Computed values

a C dangling bond (backed by three C, a C on a Si site of the top layer) with added O near the interface of SiO2 on the polar faces of 4H-SiC (model 4), 1.1 Å into the 4H-SiC from interface 1, the Si face, (0001), of 4H-SiC against SiO2; TASK (remark: one site in one model; a lower structure may be missing; the passivant also bonds to other atoms; the defect moves or rebonds away from this site; the same calculation in HSE06 missed its lab check); Fermi level above the 4H-SiC VBM at which charge states +1 and 0 have equal formation energy: 0.17 eV